Computed values

single Ru-for-Ti substitution 4.0 Å under the terminating Al plane of Al<sub>3</sub>Ti(110); rev-vdW-DF2 (remark: this method missed its lab check on pure metals); substitution energy (Ru taken from solid Ru, Ti returned to solid Ti): -0.12 eV
W in place of one Mo atom 4.6 Å below the Mo(100) surface; rev-vdW-DF2 (remark: this method missed its lab check on pure metals); substitution energy (W taken from solid W, Mo returned to solid Mo): 0.02 eV